Computed values

Crystal; Case; Functional; Shortest bond length between an Ga atom of the adsorbate and an S atom of the surface [angstrom]; Largest change in d(Ga–C) from the free to the adsorbed molecule [angstrom]
GaMe3 adsorbed on zinc-blende ZnS(110), with one H2S for each top Zn, a third of them split into SH and H; coverage 0.82 per nm², intact; r²SCAN+rVV10; 2.59; 0.039